DFT results

formula  space group  case  theory  result
Ba2SrMg  P4/mmm  (110) surface, 9.2 Å film  r2SCAN+SOC  workfunction 2.52 eV
Mg2Rh5GaB2  P4/mbm  Al dopant on a B site, 1/8 substitution  r2SCAN  substitutional energy 0.84 eV